Computed values

With DFT (PBEsol), we obtain for Ag at the Σ7 (321) symmetric tilt boundary with a [1̄11] tilt axis in fcc iridium (segregant areal density 1.21 nm^-2) (remark: the same calculation in r2SCAN missed its lab check) a segregation energy at the most stable site, relative to the most stable site in bulk Ir (negative = bound) of -0.40 eV.